{"compound": "gaseous SnCl(NH2)", "system": "name: amidochlorotin", "method": "G0W0@ωB97X-D3(BJ)//ωB97X-D3(BJ)", "binding energy of occupied level 1, counted from the highest, with levels of like energy grouped [eV]": 9.8}
{"compound": "gaseous Sn(allyl)Me3", "system": "name: (allyl)trimethyltin", "method": "G0W0@ωB97X-D3(BJ)//ωB97X-D3(BJ)", "binding energy of occupied level 1, counted from the highest, with levels of like energy grouped [eV]": 8.7}
{"compound": "gaseous Si(nBu)Cl2", "system": "name: butyldichlorosilicon", "method": "G0W0@ωB97X-D3(BJ)//ωB97X-D3(BJ)", "remark": "not checked against measurements", "binding energy of occupied level 1, counted from the highest, with levels of like energy grouped [eV]": 8.5, "binding energy of occupied level 2, counted from the highest, with levels of like energy grouped [eV]": 11.2, "binding energy of occupied level 3, counted from the highest, with levels of like energy grouped [eV]": 11.7, "binding energy of occupied level 4, counted from the highest, with levels of like energy grouped [eV]": 11.9, "binding energy of occupied level 5, counted from the highest, with levels of like energy grouped [eV]": 12.1, "binding energy of occupied level 6, counted from the highest, with levels of like energy grouped [eV]": 12.2}
{"compound": "gaseous MgH(NMe2)", "system": "name: (dimethylamido)hydridomagnesium", "method": "G0W0@ωB97X-D3(BJ)//ωB97X-D3(BJ)", "binding energy of occupied level 1, counted from the highest, with levels of like energy grouped [eV]": 7.8}
{"compound": "gaseous SnH3Cl", "system": "name: chlorotrihydridotin", "method": "G0W0@ωB97X-D3(BJ)//ωB97X-D3(BJ)", "binding energy of occupied level 1, counted from the highest, with levels of like energy grouped [eV]": 11.4}
{"compound": "gaseous Mg(NH2)(NEt2)", "system": "name: amido(diethylamido)magnesium", "method": "G0W0@ωB97X-D3(BJ)//ωB97X-D3(BJ)", "binding energy of occupied level 1, counted from the highest, with levels of like energy grouped [eV]": 7.6}
{"compound": "gaseous WOF4(AsH3)", "system": "name: (arsine)tetrafluorooxotungsten", "method": "G0W0@ωB97X-D3(BJ)//ωB97X-D3(BJ)", "remark": "not checked against measurements", "binding energy of occupied level 1, counted from the highest, with levels of like energy grouped [eV]": 11.4, "binding energy of occupied level 2, counted from the highest, with levels of like energy grouped [eV]": 13.5, "binding energy of occupied level 3, counted from the highest, with levels of like energy grouped [eV]": 14.4, "binding energy of occupied level 4, counted from the highest, with levels of like energy grouped [eV]": 14.4, "binding energy of occupied level 5, counted from the highest, with levels of like energy grouped [eV]": 14.5, "binding energy of occupied level 6, counted from the highest, with levels of like energy grouped [eV]": 15.2}
{"compound": "gaseous Ir(CNMe)", "system": "name: (methyl isocyanide)iridium", "method": "G0W0@ωB97X-D3(BJ)//ωB97X-D3(BJ)", "remark": "not checked against measurements", "binding energy of occupied level 1, counted from the highest, with levels of like energy grouped [eV]": 7.0, "binding energy of occupied level 2, counted from the highest, with levels of like energy grouped [eV]": 7.5, "binding energy of occupied level 3, counted from the highest, with levels of like energy grouped [eV]": 7.8, "binding energy of occupied level 4, counted from the highest, with levels of like energy grouped [eV]": 8.0, "binding energy of occupied level 5, counted from the highest, with levels of like energy grouped [eV]": 8.5, "binding energy of occupied level 6, counted from the highest, with levels of like energy grouped [eV]": 12.7}
{"compound": "gaseous HfHF3", "system": "name: trifluorohydridohafnium", "method": "G0W0@ωB97X-D3(BJ)//ωB97X-D3(BJ)", "remark": "not checked against measurements", "binding energy of occupied level 1, counted from the highest, with levels of like energy grouped [eV]": 12.0, "binding energy of occupied level 2, counted from the highest, with levels of like energy grouped [eV]": 15.4, "binding energy of occupied level 3, counted from the highest, with levels of like energy grouped [eV]": 15.9, "binding energy of occupied level 4, counted from the highest, with levels of like energy grouped [eV]": 16.5, "binding energy of occupied level 5, counted from the highest, with levels of like energy grouped [eV]": 36.3}
{"compound": "gaseous AsH2(NHMe)", "system": "name: (methylamino)arsine", "method": "G0W0@ωB97X-D3(BJ)//ωB97X-D3(BJ)", "binding energy of occupied level 1, counted from the highest, with levels of like energy grouped [eV]": 9.4, "binding energy of occupied level 2, counted from the highest, with levels of like energy grouped [eV]": 9.9, "binding energy of occupied level 3, counted from the highest, with levels of like energy grouped [eV]": 12.7, "binding energy of occupied level 4, counted from the highest, with levels of like energy grouped [eV]": 13.1, "binding energy of occupied level 5, counted from the highest, with levels of like energy grouped [eV]": 14.6, "binding energy of occupied level 6, counted from the highest, with levels of like energy grouped [eV]": 15.1}
{"compound": "gaseous RhCp(NCMe)", "system": "name: (acetonitrile)(cyclopentadienyl)rhodium", "method": "G0W0@ωB97X-D3(BJ)//ωB97X-D3(BJ)", "remark": "not checked against measurements", "binding energy of occupied level 1, counted from the highest, with levels of like energy grouped [eV]": 7.5, "binding energy of occupied level 2, counted from the highest, with levels of like energy grouped [eV]": 8.1, "binding energy of occupied level 3, counted from the highest, with levels of like energy grouped [eV]": 8.5, "binding energy of occupied level 4, counted from the highest, with levels of like energy grouped [eV]": 10.0, "binding energy of occupied level 5, counted from the highest, with levels of like energy grouped [eV]": 10.5, "binding energy of occupied level 6, counted from the highest, with levels of like energy grouped [eV]": 11.7}
{"compound": "gaseous RhCp(CO)(PH3)", "system": "name: carbonyl(cyclopentadienyl)(phosphine)rhodium", "method": "G0W0@ωB97X-D3(BJ)//ωB97X-D3(BJ)", "remark": "not checked against measurements", "binding energy of occupied level 1, counted from the highest, with levels of like energy grouped [eV]": 6.9, "binding energy of occupied level 2, counted from the highest, with levels of like energy grouped [eV]": 7.8, "binding energy of occupied level 3, counted from the highest, with levels of like energy grouped [eV]": 8.8, "binding energy of occupied level 4, counted from the highest, with levels of like energy grouped [eV]": 9.0, "binding energy of occupied level 5, counted from the highest, with levels of like energy grouped [eV]": 9.5, "binding energy of occupied level 6, counted from the highest, with levels of like energy grouped [eV]": 10.0}
{"compound": "gaseous Cu(nacnac)(PH3)", "system": "name: (N,N'-dimethyl-2,4-pentanediiminato)(phosphine)copper", "method": "G0W0@ωB97X-D3(BJ)//ωB97X-D3(BJ)", "remark": "not checked against measurements", "binding energy of occupied level 1, counted from the highest, with levels of like energy grouped [eV]": 6.5, "binding energy of occupied level 2, counted from the highest, with levels of like energy grouped [eV]": 7.1, "binding energy of occupied level 3, counted from the highest, with levels of like energy grouped [eV]": 8.0, "binding energy of occupied level 4, counted from the highest, with levels of like energy grouped [eV]": 8.4, "binding energy of occupied level 5, counted from the highest, with levels of like energy grouped [eV]": 8.5, "binding energy of occupied level 6, counted from the highest, with levels of like energy grouped [eV]": 8.8}
{"compound": "gaseous Mo(CO)2(PMe3)", "system": "name: dicarbonyl(trimethylphosphine)molybdenum", "method": "G0W0@ωB97X-D3(BJ)//ωB97X-D3(BJ)", "remark": "not checked against measurements", "binding energy of occupied level 1, counted from the highest, with levels of like energy grouped [eV]": 6.8, "binding energy of occupied level 2, counted from the highest, with levels of like energy grouped [eV]": 7.2, "binding energy of occupied level 3, counted from the highest, with levels of like energy grouped [eV]": 10.1, "binding energy of occupied level 4, counted from the highest, with levels of like energy grouped [eV]": 12.0, "binding energy of occupied level 5, counted from the highest, with levels of like energy grouped [eV]": 13.0, "binding energy of occupied level 6, counted from the highest, with levels of like energy grouped [eV]": 13.4}
{"compound": "gaseous HfCl3(OCH2CF3)", "system": "name: trichloro(2,2,2-trifluoroethoxo)hafnium", "method": "G0W0@ωB97X-D3(BJ)//ωB97X-D3(BJ)", "remark": "not checked against measurements", "binding energy of occupied level 1, counted from the highest, with levels of like energy grouped [eV]": 11.9, "binding energy of occupied level 2, counted from the highest, with levels of like energy grouped [eV]": 11.9, "binding energy of occupied level 3, counted from the highest, with levels of like energy grouped [eV]": 12.5, "binding energy of occupied level 4, counted from the highest, with levels of like energy grouped [eV]": 12.6, "binding energy of occupied level 5, counted from the highest, with levels of like energy grouped [eV]": 13.0, "binding energy of occupied level 6, counted from the highest, with levels of like energy grouped [eV]": 13.0}
{"compound": "gaseous Mo(NtBu)2", "system": "name: bis(tert-butylimido)molybdenum", "method": "G0W0@ωB97X-D3(BJ)//ωB97X-D3(BJ)", "remark": "not checked against measurements; a ground state's spin is unsure", "binding energy of occupied level 1, counted from the highest, with levels of like energy grouped [eV]": 6.5, "binding energy of occupied level 2, counted from the highest, with levels of like energy grouped [eV]": 7.5, "binding energy of occupied level 3, counted from the highest, with levels of like energy grouped [eV]": 8.8, "binding energy of occupied level 4, counted from the highest, with levels of like energy grouped [eV]": 9.4, "binding energy of occupied level 5, counted from the highest, with levels of like energy grouped [eV]": 9.5, "binding energy of occupied level 6, counted from the highest, with levels of like energy grouped [eV]": 9.6}